Relaxed structures from a DFT study of interstitial H near the interface of Al2SiO5 on GaN(0001)

They can include metastable forms and reference structures, such as a clean host or a free molecule. Learned potentials proposed many of the starting structures, and made any amorphous part.

A periodic cell (Al30Ga75H5N75O76Si15, charge -1), relaxed in r2SCAN:
276
Lattice="11.4785 0 0 -0.4415 11.47 0 0.5053 -0.5656 23.5528" pbc="T T T"
N 3.581 0.909 0.019
N 7.234 8.591 0.024
N 0.467 1.661 0.106
N 2.708 3.946 0.089
N 8.076 5.531 0.078
N 10.284 7.806 0.087
N 0.992 10.081 0.084
N 9.386 10.849 0.067
Ga 8.456 0.701 0.477
Ga 5.386 1.484 0.463
Ga 7.571 3.715 0.543
Ga 3.636 7.537 0.506
Ga 5.847 9.825 0.527
Ga 4.513 4.513 0.577
Ga 1.42 5.273 0.621
Ga 9.878 5.969 0.614
Ga 6.699 6.814 0.611
Ga 2.819 10.536 0.578
Ga 2.248 2.181 0.692
Ga 10.684 2.995 0.664
Ga 0.584 8.288 0.678
Ga 8.934 9.057 0.706
Ga -0.326 11.358 0.714
N 8.47 0.675 2.468
N 5.397 1.437 2.459
N 7.597 3.729 2.515
N 3.616 7.557 2.52
N 5.846 9.872 2.507
N 2.759 10.609 2.548
N 2.296 2.182 2.618
N 10.686 2.972 2.608
N 4.511 4.493 2.551
N 1.427 5.281 2.579
N 9.824 6.021 2.574
N 6.725 6.801 2.573
N 0.559 8.313 2.607
N 8.945 9.088 2.627
N -0.348 11.365 2.637
Ga 6.713 0.177 3.149
Ga 5.831 3.218 3.149
Ga 3.65 0.914 3.184
Ga 0.528 1.689 3.24
Ga 8.906 2.455 3.167
Ga 2.753 3.989 3.188
Ga 11.145 4.758 3.217
Ga 8.043 5.514 3.175
Ga 4.946 6.285 3.156
Ga 1.89 7.048 3.226
Ga 10.267 7.802 3.225
Ga 7.153 8.587 3.187
Ga 4.082 9.332 3.16
Ga 1.005 10.103 3.225
Ga 9.347 10.886 3.213
N 6.719 0.179 5.115
N 3.634 0.927 5.147
N 8.921 2.458 5.127
N 5.832 3.225 5.114
N 2.743 3.986 5.148
N 8.044 5.521 5.136
N 4.947 6.287 5.121
N 7.154 8.591 5.143
N 4.073 9.348 5.129
N 0.537 1.693 5.187
N 11.143 4.756 5.163
N 1.87 7.056 5.172
N 10.261 7.825 5.173
N 0.987 10.117 5.176
N 9.359 10.887 5.162
Ga 11.57 -0.092 5.812
Ga 8.477 0.687 5.785
Ga 5.395 1.451 5.768
Ga 2.311 2.205 5.797
Ga 10.685 2.972 5.78
Ga 7.595 3.733 5.757
Ga 4.511 4.508 5.76
Ga 1.433 5.268 5.789
Ga 9.814 6.033 5.771
Ga 6.706 6.801 5.758
Ga 3.644 7.565 5.782
Ga 0.552 8.335 5.809
Ga 8.918 9.096 5.786
Ga 5.83 9.866 5.773
Ga 2.756 10.615 5.803
N 8.488 0.693 7.737
N 5.386 1.462 7.718
N 10.693 2.979 7.732
N 7.599 3.737 7.711
N 4.5 4.513 7.716
N 1.434 5.277 7.735
N 9.826 6.041 7.713
N 6.701 6.806 7.711
N 3.642 7.566 7.726
N 8.92 9.098 7.741
N 5.827 9.875 7.727
N 11.558 -0.087 7.773
N 2.302 2.207 7.766
N 0.558 8.355 7.76
N 2.744 10.617 7.768
Ga 11.149 4.764 8.348
Ga 8.046 5.539 8.3
Ga 6.713 0.194 8.351
Ga 3.64 0.928 8.387
Ga 0.522 1.7 8.386
Ga 8.932 2.478 8.37
Ga 5.821 3.252 8.352
Ga 2.747 4.006 8.384
Ga 4.941 6.286 8.389
Ga 1.885 7.064 8.376
Ga 10.265 7.829 8.353
Ga 7.145 8.589 8.366
Ga 4.075 9.33 8.405
Ga 0.975 10.139 8.436
Ga 9.343 10.875 8.409
N 8.067 5.558 10.224
N 6.71 0.225 10.281
N 8.947 2.502 10.333
N 5.814 3.275 10.297
N 11.165 4.768 10.294
N 4.933 6.272 10.344
N 1.887 7.069 10.307
N 10.289 7.826 10.289
N 7.129 8.586 10.31
N 4.074 9.31 10.347
N 3.641 0.928 10.352
N 0.506 1.702 10.354
N 2.731 4.008 10.353
N 0.947 10.177 10.43
N 9.302 10.874 10.38
Ga 9.826 6.051 10.841
Ga 5.404 1.477 10.926
Ga 2.294 2.206 10.889
Ga 7.595 3.809 10.852
Ga 6.712 6.788 10.889
Ga 0.566 8.336 10.928
Ga 5.828 9.895 10.946
Ga 11.475 -0.056 11.033
Ga 8.443 0.725 10.96
Ga 10.703 3.021 10.97
Ga 4.494 4.52 11.026
Ga 1.429 5.316 10.955
Ga 8.901 9.039 10.998
Ga 2.778 10.595 11.023
Ga 3.632 7.545 11.091
H 9.015 8.772 12.491
O 7.59 3.842 12.701
O 9.801 5.705 12.679
O 6.852 6.411 12.67
O 0.918 8.223 12.736
O 5.918 10.344 12.674
O 8.346 1.072 12.833
O 5.475 1.84 12.782
O 2.264 2.004 12.756
O 1.183 5.493 12.844
O 3.112 10.355 12.776
O 11.058 0.386 12.884
O 11.137 3.182 12.864
O 4.141 4.18 12.865
O 3.563 7.104 12.864
Al 7.131 2.273 13.407
Al 0.608 1.775 13.496
Al 11.14 4.862 13.492
Al 8.218 5.441 13.516
Al 3.883 2.172 13.612
Al 2.141 6.719 13.772
Al 9.487 0.155 13.897
O 8.079 10.096 14.087
Si 0.476 8.861 14.164
Si 6.385 10.083 14.173
Al 6.334 7.019 14.279
Si 2.777 10.669 14.302
Si 4.233 4.774 14.393
O 10.414 8.84 14.438
O 1.156 10.312 14.404
O 3.696 0.739 14.623
O 8.104 7 14.643
O 5.956 8.618 14.659
O 8.903 4.469 14.826
O 5.547 5.557 14.814
Al 8.775 8.617 14.924
O 1.163 7.617 15.047
O 7.158 2.403 15.075
O 3.987 3.263 15.069
O 2.948 5.574 15.069
O 6.414 -0.276 15.24
O 0.857 1.771 15.157
O 11.273 5.321 15.246
O 9.794 0.723 15.471
O 3.485 10.023 15.592
Si 9.86 4.794 16.025
Al 4.978 -0.1 16.199
Al 0.154 6.824 16.417
Al 1.103 0.817 16.515
O 8.681 9.189 16.508
Si 6.706 2.438 16.572
O 5.237 1.693 16.76
Al 3.57 2.606 16.763
O 10.221 3.477 16.89
O 9.74 6.157 16.93
O 1.85 3.606 16.997
Al 2.837 5.194 16.962
O 0.805 10.661 17.045
O 2.758 1.09 17.131
Al 9.466 1.114 17.073
O 6.716 3.9 17.221
O 11.215 8.225 17.34
O 1.516 6.291 17.42
O 7.773 1.558 17.523
O 3.939 6.674 17.649
Al 0.303 3.244 17.712
O 4.091 4.045 17.698
O 6.767 6.82 17.839
O 11.356 1.393 17.867
Si 0.428 9.437 18.043
Si 8.306 9.546 17.994
O 4.291 10.844 17.978
O 6.757 9.813 18.128
Al 2.528 10.995 18.122
Al 8.522 6.672 18.25
O 9.464 -0.329 18.27
O 2.035 9.116 18.368
Si 5.331 6.937 18.546
Al 2.494 7.42 18.481
Al 5.639 4.147 18.564
O 8.779 8.289 18.911
Al 5.399 10.05 19.103
O 11.417 4.035 19.239
O 8.893 5.232 19.247
Al 10.853 0.158 19.278
O 4.801 8.295 19.318
O 11.204 10.119 19.3
Al 7.561 1.766 19.38
O 9.22 2.492 19.41
H 2.569 0.163 19.496
O 6.225 2.869 19.622
Si 9.825 4.019 19.646
O 5.368 5.612 19.56
O 7.126 0.179 20.017
O 2.086 6.909 20.039
O 10.7 0.907 20.93
O 5.329 10.045 20.996
O 7.704 2.087 21.347
O 1.447 2.534 21.33
O 10.137 3.782 21.292
O 2.351 4.695 21.312
O 6.344 7.506 21.306
O 8.027 9.818 21.306
O 4.639 2.611 21.407
O 9.371 7.194 21.364
Al 4.589 8.447 21.445
O 2.897 9.038 21.37
Si 6.748 10.783 21.42
O 1.628 -0.438 21.459
Si 6.262 2.967 21.499
Al 0.483 4.189 21.526
O 6.694 4.514 21.509
Al 5.654 5.89 21.498
O 0.309 5.985 21.481
Si 2.412 6.326 21.492
O 4.041 6.681 21.528
O 0.217 8.577 21.484
Al 9.453 2.128 21.556
Al 7.935 8.107 21.662
Al 0.82 0.989 21.807
Al 3.076 3.179 21.792
Si 10.867 7.248 21.882
Si 1.484 9.531 21.862
H 4.027 0.339 22.551
H 8.549 4.985 22.61
H 9.909 10.209 22.6
N 7.179 -0.356 23.215
N 9.472 1.912 23.448
N 6.316 2.69 23.419
N 2.313 6.496 23.378
N 11.697 4.143 23.507
N 5.475 5.714 23.533
N 4.631 8.739 23.459

A periodic cell (Al30Ga75H5N75O76Si15, charge -1), relaxed in r2SCAN:
276
Lattice="11.4785 0 0 -0.4415 11.47 0 0.5053 -0.5656 23.5528" pbc="T T T"
N 3.658 0.918 0.01
N 0.502 1.652 0.025
N 7.304 8.551 0.041
N 1.087 10.132 0.029
N 2.698 3.959 0.06
N 8.089 5.538 0.096
N 10.338 7.825 0.069
N 9.467 10.846 0.151
Ga 5.462 1.475 0.46
Ga 3.669 7.552 0.498
Ga 8.56 0.723 0.562
Ga 10.696 2.993 0.593
Ga 7.57 3.72 0.551
Ga 4.5 4.511 0.588
Ga 1.413 5.276 0.599
Ga 9.903 5.973 0.593
Ga 6.714 6.792 0.638
Ga 0.638 8.333 0.649
Ga 5.928 9.799 0.559
Ga 2.903 10.554 0.569
Ga 2.277 2.181 0.654
Ga 8.995 9.053 0.735
Ga -0.242 11.376 0.716
N 8.518 0.678 2.519
N 5.442 1.425 2.461
N 7.619 3.733 2.526
N 3.644 7.568 2.514
N 5.893 9.866 2.522
N 2.806 10.612 2.539
N 2.326 2.183 2.589
N 10.715 2.97 2.564
N 4.521 4.496 2.56
N 1.446 5.288 2.562
N 9.849 6.03 2.56
N 6.743 6.8 2.59
N 0.595 8.333 2.582
N 8.981 9.085 2.648
N -0.294 11.372 2.636
Ga 5.851 3.22 3.145
Ga 6.751 0.176 3.168
Ga 3.682 0.922 3.174
Ga 0.56 1.702 3.228
Ga 8.942 2.471 3.171
Ga 2.764 3.99 3.179
Ga 11.165 4.754 3.192
Ga 8.069 5.516 3.175
Ga 4.96 6.286 3.163
Ga 1.915 7.054 3.208
Ga 10.31 7.801 3.221
Ga 7.189 8.58 3.205
Ga 4.119 9.334 3.166
Ga 1.053 10.111 3.225
Ga 9.401 10.886 3.222
N 6.739 0.18 5.13
N 3.651 0.934 5.14
N 8.944 2.465 5.127
N 5.845 3.227 5.111
N 2.755 3.986 5.141
N 11.161 4.756 5.141
N 8.061 5.524 5.135
N 4.959 6.291 5.126
N 4.096 9.35 5.133
N 0.56 1.699 5.18
N 1.889 7.059 5.157
N 10.29 7.826 5.168
N 7.175 8.592 5.154
N 1.017 10.122 5.173
N 9.39 10.889 5.165
Ga 11.598 -0.086 5.811
Ga 8.504 0.69 5.781
Ga 5.409 1.455 5.77
Ga 2.33 2.21 5.804
Ga 10.706 2.977 5.774
Ga 7.609 3.733 5.751
Ga 4.52 4.507 5.757
Ga 1.448 5.271 5.776
Ga 9.834 6.031 5.756
Ga 6.72 6.8 5.757
Ga 3.655 7.569 5.785
Ga 0.581 8.34 5.805
Ga 8.943 9.1 5.778
Ga 5.849 9.866 5.784
Ga 2.782 10.623 5.805
N 8.504 0.694 7.731
N 5.388 1.468 7.72
N 10.701 2.981 7.722
N 7.6 3.73 7.704
N 4.5 4.514 7.713
N 1.442 5.282 7.722
N 9.835 6.038 7.695
N 6.703 6.807 7.708
N 3.64 7.571 7.731
N 8.929 9.105 7.727
N 5.832 9.874 7.738
N 11.573 -0.085 7.772
N 2.314 2.212 7.779
N 0.578 8.364 7.755
N 2.761 10.624 7.769
Ga 6.724 0.203 8.335
Ga 11.162 4.763 8.338
Ga 8.05 5.533 8.277
Ga 10.276 7.833 8.313
Ga 3.649 0.928 8.408
Ga 0.526 1.705 8.385
Ga 8.941 2.48 8.365
Ga 5.82 3.256 8.356
Ga 2.749 4.02 8.399
Ga 4.937 6.285 8.38
Ga 1.885 7.058 8.387
Ga 7.16 8.588 8.355
Ga 4.074 9.332 8.418
Ga 0.997 10.15 8.441
Ga 9.357 10.876 8.406
N 8.057 5.548 10.195
N 10.288 7.833 10.232
N 6.715 0.237 10.257
N 0.493 1.712 10.345
N 8.943 2.5 10.327
N 5.8 3.282 10.306
N 11.164 4.766 10.275
N 4.911 6.272 10.332
N 1.865 7.061 10.323
N 7.142 8.581 10.307
N 3.642 0.92 10.383
N 2.718 4.033 10.373
N 4.067 9.305 10.371
N 0.971 10.195 10.436
N 9.309 10.869 10.382
Ga 7.588 3.8 10.841
Ga 9.826 6.06 10.774
Ga 6.699 6.777 10.841
Ga 5.411 1.477 10.934
Ga 2.281 2.219 10.868
Ga 0.547 8.352 10.89
Ga 5.837 9.898 10.901
Ga 11.484 -0.047 11.032
Ga 8.445 0.722 10.956
Ga 10.692 3.036 10.981
Ga 1.388 5.318 11.024
Ga 8.922 9.028 10.981
Ga 4.482 4.528 11.052
Ga 3.609 7.529 11.097
Ga 2.795 10.588 11.101
H 9.126 8.69 12.459
O 9.753 5.761 12.588
O 6.743 6.303 12.602
O 5.96 10.422 12.603
O 2.225 2.093 12.719
O 7.591 3.808 12.7
O 0.804 8.314 12.693
O 8.354 1.06 12.832
O 5.477 1.843 12.792
O 11.072 0.386 12.882
O 11.078 3.205 12.865
O 4.121 4.162 12.926
O 1.059 5.494 12.923
O 3.506 7.029 12.859
O 3.173 10.301 12.875
Al 7.135 2.243 13.426
Al 8.195 5.422 13.416
Al 0.592 1.821 13.487
Al 3.858 2.239 13.566
Al 10.938 4.877 13.595
Al 2.15 6.6 13.829
Al 9.501 0.137 13.881
O 8.123 10.028 13.971
Si 0.514 8.896 14.148
Si 6.425 10.04 14.068
Al 6.286 6.982 14.19
Si 2.778 10.784 14.35
Si 4.246 4.732 14.476
O 8.062 6.957 14.484
O 5.868 8.591 14.476
O 1.185 10.331 14.467
O 3.538 0.855 14.554
O 9.173 4.507 14.642
O 10.49 8.742 14.62
Al 8.79 8.528 14.814
O 5.535 5.564 14.854
O 1.332 7.714 15.024
O 0.846 1.799 15.135
O 7.235 2.386 15.101
O 4.087 3.209 15.122
O 2.922 5.488 15.137
O 6.006 11.095 15.186
O 11.182 5.617 15.334
O 9.745 0.606 15.487
O 3.407 10.245 15.813
Si 9.749 5.026 16.056
Al 0.254 7.027 16.332
O 8.26 9.01 16.341
Al 0.995 1.04 16.63
Si 6.818 2.368 16.613
Al 5.055 11.046 16.623
Al 3.783 2.385 16.738
O 5.395 1.483 16.83
O 9.255 6.312 16.856
O 10.067 3.815 17.03
Al 2.691 5.081 17.045
Al 9.563 0.941 17.137
O 1.618 3.671 17.131
O 0.596 10.768 17.091
O 2.701 1.064 17.207
O 6.667 3.837 17.215
O 11.056 8.279 17.323
O 1.43 6.341 17.439
Al 2.474 10.677 17.355
O 7.886 1.519 17.573
O 11.173 1.599 17.721
O 4.032 3.925 17.679
Al 11.553 3.37 17.821
O 3.805 6.695 17.776
O 6.541 6.801 17.786
Si 7.975 9.559 17.765
O 6.414 10.123 17.808
Si 0.184 9.524 18.097
O 4.038 10.718 18.126
O 8.952 10.882 18.134
Al 8.256 6.702 18.253
O 1.838 9.145 18.274
Al 2.339 7.448 18.508
Al 5.592 4.129 18.559
Si 5.199 6.942 18.632
O 8.308 8.411 18.869
Al 5.296 10.199 19.212
O 8.726 5.334 19.327
H 6.105 0.461 19.386
Al 7.42 1.589 19.442
O 11.25 4.107 19.422
O 4.883 8.361 19.423
O 10.937 9.988 19.43
O 9.023 2.565 19.611
O 6.202 2.898 19.639
O 5.298 5.585 19.599
Si 9.614 4.095 19.775
Al 9.489 10.808 19.967
O 2.109 7.063 20.124
O 8.254 0.082 20.247
O 5.743 10.091 20.997
O 10.568 0.729 21.083
O 2.399 4.705 21.22
O 1.735 -0.38 21.267
O 1.367 2.546 21.274
O 9.513 7.189 21.277
O 6.433 7.455 21.324
O 3.105 9.269 21.326
O 7.454 1.885 21.405
O 4.565 2.552 21.407
O 9.977 3.815 21.41
Al 0.387 4.18 21.412
Al 4.719 8.481 21.442
O 8.437 9.686 21.403
Al 9.306 2.065 21.493
Si 6.169 2.937 21.485
O 6.664 4.469 21.539
Al 5.653 5.867 21.53
O 0.398 5.995 21.491
Si 2.434 6.315 21.506
O 4.069 6.735 21.546
O 0.372 8.598 21.497
Si 7.146 10.741 21.542
Al 0.766 0.953 21.697
Al 8.044 7.969 21.71
Al 3.011 3.173 21.764
Si 1.627 9.62 21.798
Si 10.982 7.281 21.872
H 4.107 0.359 22.542
H 8.57 4.957 22.629
H 9.974 10.212 22.69
N 7.355 -0.416 23.272
N 9.442 1.918 23.438
N 2.349 6.503 23.374
N 4.719 8.752 23.448
N 6.298 2.699 23.462
N 11.703 4.152 23.464
N 5.49 5.712 23.547

A periodic cell (Al30Ga75H5N75O76Si15, charge +1), relaxed in r2SCAN:
276
Lattice="11.4785 0 0 -0.4415 11.47 0 0.5053 -0.5656 23.5528" pbc="T T T"
N 5.777 3.246 0.002
N 2.765 3.952 0.048
N 8.086 5.534 0.048
N 7.264 8.586 0.024
N 1.03 10.126 0.017
N 3.599 0.91 0.08
N 0.478 1.678 0.056
N 10.317 7.834 0.072
N 9.408 10.867 0.067
Ga 8.482 0.707 0.513
Ga 3.664 7.57 0.498
Ga 5.387 1.418 0.579
Ga 10.657 2.987 0.601
Ga 7.607 3.726 0.563
Ga 1.45 5.269 0.61
Ga 9.907 5.989 0.606
Ga 6.742 6.84 0.639
Ga 5.883 9.817 0.56
Ga 2.836 10.552 0.593
Ga 2.258 2.205 0.68
Ga 4.48 4.591 0.683
Ga 0.615 8.329 0.665
Ga 8.961 9.076 0.708
Ga -0.301 11.379 0.693
N 8.488 0.683 2.483
N 5.414 1.434 2.522
N 7.608 3.735 2.514
N 3.641 7.563 2.504
N 5.864 9.867 2.523
N 2.303 2.196 2.611
N 10.681 2.971 2.557
N 4.52 4.511 2.603
N 1.446 5.28 2.564
N 9.839 6.029 2.558
N 6.747 6.802 2.585
N 0.579 8.329 2.591
N 8.963 9.094 2.625
N 2.775 10.607 2.554
N -0.326 11.372 2.615
Ga 6.737 0.168 3.184
Ga 3.643 0.918 3.204
Ga 0.532 1.7 3.228
Ga 8.921 2.46 3.182
Ga 5.848 3.226 3.183
Ga 2.751 3.99 3.219
Ga 11.156 4.754 3.196
Ga 8.065 5.519 3.19
Ga 4.967 6.309 3.193
Ga 1.905 7.053 3.214
Ga 10.289 7.809 3.223
Ga 7.179 8.589 3.208
Ga 4.096 9.336 3.18
Ga 1.018 10.111 3.234
Ga 9.373 10.89 3.217
N 6.731 0.174 5.136
N 8.93 2.461 5.132
N 5.843 3.228 5.132
N 11.151 4.753 5.146
N 8.055 5.52 5.142
N 4.958 6.294 5.141
N 4.083 9.346 5.141
N 3.636 0.928 5.158
N 0.541 1.695 5.177
N 2.749 3.986 5.165
N 1.88 7.056 5.162
N 10.274 7.822 5.168
N 7.168 8.589 5.155
N 0.996 10.118 5.179
N 9.373 10.886 5.162
Ga 11.58 -0.089 5.817
Ga 8.492 0.685 5.794
Ga 5.401 1.448 5.778
Ga 2.312 2.203 5.808
Ga 10.695 2.974 5.785
Ga 7.607 3.734 5.774
Ga 4.517 4.51 5.776
Ga 1.435 5.271 5.792
Ga 9.827 6.031 5.772
Ga 6.721 6.801 5.776
Ga 3.647 7.565 5.796
Ga 0.562 8.334 5.811
Ga 8.934 9.096 5.792
Ga 5.842 9.86 5.792
Ga 2.762 10.613 5.815
N 8.495 0.689 7.742
N 5.389 1.457 7.726
N 10.697 2.975 7.738
N 7.603 3.733 7.724
N 4.502 4.509 7.729
N 1.433 5.275 7.74
N 9.828 6.034 7.715
N 6.706 6.8 7.726
N 3.641 7.559 7.737
N 8.928 9.093 7.745
N 5.834 9.866 7.743
N 11.564 -0.093 7.78
N 2.303 2.199 7.776
N 0.562 8.349 7.765
N 2.748 10.61 7.779
Ga 8.05 5.534 8.312
Ga 6.72 0.191 8.351
Ga 3.644 0.922 8.393
Ga 0.523 1.693 8.39
Ga 8.936 2.472 8.376
Ga 5.824 3.246 8.357
Ga 2.746 4 8.385
Ga 11.149 4.76 8.354
Ga 4.943 6.282 8.397
Ga 1.885 7.059 8.386
Ga 10.268 7.821 8.356
Ga 7.157 8.582 8.376
Ga 4.078 9.322 8.409
Ga 0.978 10.131 8.442
Ga 9.347 10.869 8.413
N 8.061 5.549 10.24
N 6.715 0.22 10.282
N 8.943 2.493 10.344
N 5.811 3.265 10.305
N 11.156 4.758 10.307
N 1.882 7.061 10.323
N 10.285 7.812 10.294
N 7.141 8.574 10.325
N 3.645 0.914 10.366
N 0.502 1.69 10.363
N 2.724 3.995 10.358
N 4.927 6.264 10.357
N 4.076 9.296 10.354
N 9.3 10.867 10.385
N 0.951 10.162 10.451
Ga 5.412 1.468 10.93
Ga 2.29 2.19 10.882
Ga 7.59 3.797 10.858
Ga 9.818 6.041 10.852
Ga 6.706 6.779 10.895
Ga 0.555 8.321 10.932
Ga 5.835 9.885 10.922
Ga 11.47 -0.069 11.033
Ga 8.443 0.717 10.97
Ga 10.696 3.009 10.968
Ga 4.489 4.507 11.015
Ga 1.423 5.302 10.952
Ga 8.911 9.033 11.009
Ga 2.787 10.58 11.015
Ga 3.629 7.533 11.101
H 9.084 8.8 12.508
O 7.572 3.836 12.711
O 9.774 5.692 12.704
O 6.811 6.4 12.685
O 5.915 10.345 12.65
O 5.478 1.835 12.798
O 2.259 1.965 12.758
O 1.163 5.476 12.849
O 0.826 8.175 12.771
O 3.133 10.316 12.791
O 11.04 0.366 12.894
O 8.336 1.066 12.857
O 11.119 3.162 12.879
O 4.118 4.154 12.867
O 3.522 7.111 12.885
Al 7.13 2.274 13.427
Al 0.593 1.755 13.484
Al 11.125 4.844 13.48
Al 8.178 5.446 13.515
Al 3.878 2.2 13.577
Al 2.078 6.733 13.758
Al 9.478 0.144 13.906
Si 6.373 10.055 14.135
O 8.06 10.079 14.095
Si 0.408 8.842 14.188
Al 6.281 7.011 14.285
O 1.105 10.309 14.335
Si 2.695 10.711 14.25
Si 4.175 4.77 14.388
O 3.736 0.731 14.613
O 5.869 8.617 14.639
O 10.376 8.839 14.599
O 8.049 7.016 14.662
O 5.478 5.556 14.838
O 8.761 4.48 14.87
Al 8.707 8.62 14.988
O 0.886 1.703 15.141
O 7.151 2.38 15.116
O 3.907 3.252 15.066
O 2.878 5.56 15.059
O 1.118 7.621 15.091
O 6.394 -0.31 15.212
O 11.193 5.277 15.253
O 9.795 0.695 15.497
O 3.287 10.121 15.695
Si 9.771 4.756 16.024
Al 5.001 0.02 16.118
Al 11.537 6.788 16.423
Al 0.981 0.778 16.532
Si 6.675 2.45 16.601
O 8.423 9.199 16.558
O 5.181 1.719 16.712
Al 3.434 2.531 16.724
O 10.12 3.393 16.852
O 1.765 3.525 16.947
Al 2.734 5.133 16.889
O 0.683 10.538 16.879
O 9.691 6.113 16.953
Al 9.429 1.173 17.073
O 2.678 0.939 17.157
O 6.69 3.895 17.31
Al 2.549 10.541 17.308
O 1.445 6.229 17.402
O 11.106 8.146 17.434
O 7.732 1.584 17.592
Al 11.695 3.24 17.686
O 3.958 4.004 17.655
O 3.903 6.644 17.662
O 6.743 6.901 17.776
O 11.344 1.401 17.884
O 4.215 10.791 17.889
Si 0.344 9.402 18.017
Si 8.242 9.638 18.061
O 9.515 -0.306 18.24
O 1.994 9.048 18.194
Al 8.484 6.723 18.253
Al 2.42 7.334 18.448
O 6.792 10.189 18.416
Al 5.465 4.12 18.507
Si 5.325 6.921 18.51
O 8.692 8.347 18.941
Al 5.255 9.976 19.043
O 11.356 4.126 19.146
O 5.754 2.47 19.235
Al 10.842 0.186 19.3
O 8.829 5.3 19.309
O 4.825 8.28 19.306
O 11.284 10.192 19.274
Al 7.492 1.964 19.433
O 9.166 2.586 19.456
O 5.438 5.591 19.513
Si 9.818 4.116 19.69
H 5.127 2.083 19.924
O 2.045 7 20.042
O 7.871 0.674 20.684
O 10.747 0.981 20.893
O 5.495 10.241 20.871
O 7.411 2.961 21.155
O 1.7 -0.356 21.298
O 1.58 2.571 21.286
O 10.183 3.784 21.29
O 2.384 4.726 21.284
O 9.432 7.191 21.345
O 6.35 7.434 21.297
O 2.994 9.235 21.266
O 4.648 1.898 21.413
Al 9.295 2.093 21.414
O 8.082 9.748 21.354
O 5.049 4.172 21.494
Al 5.454 5.903 21.525
O 0.389 6.014 21.509
Si 2.342 6.353 21.488
O 3.968 6.815 21.503
Al 4.625 8.549 21.452
O 0.292 8.613 21.451
Si 6.921 10.822 21.523
Al 0.548 4.172 21.565
Al 3.29 3.244 21.721
Al 7.952 8.043 21.668
Al 0.878 1.052 21.752
Si 1.549 9.623 21.79
Si 5.948 2.851 21.87
Si 10.923 7.294 21.876
H 4.108 0.394 22.61
H 8.644 4.986 22.58
H 9.907 10.229 22.6
N 7.209 -0.377 23.293
N 9.39 1.906 23.343
N 2.336 6.51 23.385
N 4.668 8.776 23.429
N 11.718 4.145 23.501
N 5.543 5.737 23.523
